Simulation summary

Task: estimate the r2SCAN with HSE06 band edges result for F_O in RbH2PO2 in Pnma, no. 62 (in equilibrium with the phases into which the crystal would decompose).
Answer: E_form at the VBM (q = +1) -1.98 eV, E_form at the VBM (q = 0) 2.05 eV and E_form at the VBM (q = -1) 5.79 eV

Task: estimate the r2SCAN with HSE06 band edges result for V_Ge in type-II clathrate Ge (site 8a at 0.12 0.12 0.12, in the growth that favours it most) (remark: In silicon so small a cell misses the pairing of the vacancy's bonds, so +1 comes out stable, which it isn't, and in r2SCAN the levels were 0.4 eV off).
Answer: E_form at the VBM (q = +2) 2.40 eV, E_form at the VBM (q = +1) 2.81 eV, E_form at the VBM (q = 0) 3.30 eV, E_form at the VBM (q = -1) 4.61 eV and E_form at the VBM (q = -2) 6.13 eV

Q: What does r2SCAN+rVV10 with HSE06 band edges give for Sb_Te in Ga2Te3 in Cc, no. 9 (site 4a at 0.17 0.08 0.39, in the growth that favours it most)?
A: The E_form at the VBM (q = 0) is 1.14 eV and the E_form at the VBM (q = -1) is 1.17 eV.

Q: What does r2SCAN+rVV10 with HSE06 band edges give for V_Ge in CdCu2GeTeSe3 in Cm, no. 8 (in the growth that favours it most)?
A: The E_form at the VBM (q = +2) is 2.12 eV, the E_form at the VBM (q = -1) is 2.85 eV, the E_form at the VBM (q = -2) is 3.45 eV and the E_form at the VBM (q = -3) is 4.69 eV.

Q: What does r2SCAN with HSE06 band edges give for Vac_O in VGaO4 in Cmcm, no. 63 (site 8f at 0 0.24 0.03, in the growth that favours it most) (remark: further charges may be stable)?
A: The E_form at the VBM (q = +1) is -0.18 eV, the E_form at the VBM (q = 0) is 3.23 eV and the E_form at the VBM (q = -1) is 6.97 eV.

Q: What does r2SCAN with HSE06 band edges give for V_S in β-Cu4BaS3 (site 8f at 0 0.35 0.55, in the growth that favours it most) (remark: further charges may be stable; The perfect crystal gains by a distortion that a defect or a carrier set off in another calculation, so it is probably unstable at 0 K, and these numbers are for the undistorted form)?
A: The E_form at the VBM (q = 0) is 1.72 eV.

Task: estimate the r2SCAN with HSE06 band edges result for V_La in hexagonal La2O3 in P-3m1, no. 164 (in the growth that favours it most) (remark: further charges may be stable).
Answer: E_form at the VBM (q = +3) 2.52 eV, E_form at the VBM (q = +2) 2.96 eV, E_form at the VBM (q = +1) 3.81 eV, E_form at the VBM (q = 0) 4.97 eV, E_form at the VBM (q = -1) 6.03 eV and E_form at the VBM (q = -3) 8.76 eV

Task: estimate the r2SCAN with HSE06 band edges result for V_Ge in SrLi2GeS4 in I-42m, no. 121 (in the growth that favours it most) (remark: further charges may be stable).
Answer: E_form at the VBM (q = +2) -0.55 eV, E_form at the VBM (q = +1) 1.01 eV, E_form at the VBM (q = 0) 2.55 eV, E_form at the VBM (q = -1) 4.46 eV, E_form at the VBM (q = -2) 5.67 eV and E_form at the VBM (q = -3) 8.71 eV